Formula  System  Theory  Remark  Result
polar o-Hf₀.₅Zr₀.₅O₂ with 6.25% of the cations replaced by Ca and 3.12% of the O sites left vacant as compensation  (111) film, 0% biaxial strain, Hf₁₅Zr₁₅Ca₂O₆₂ SQS cell, homogeneous polarization switching via Pbcm with O crossing the cation planes  HSE06 on r²SCAN+rVV10 geometries  not checked against measurements  activation barrier for ferroelectric switching 167.7 meV per formula unit
boron nitride  primary knock-on boron atom, hexagonal BN structure, atom with 3 N neighbours, 192 atoms at 0 K, lattice from r2SCAN+rVV10, recoil direction [-1 0.31 0.69 0.57] (47° from a bond), passing 0.8 Å from the N atom 4.0 Å along the path, one run with a 42.8 eV recoil  RPBE on r²SCAN geometries  not checked against measurements; run without spin, though a magnetic state lies lower  total formation energy of the relaxed residual defects 17.28 eV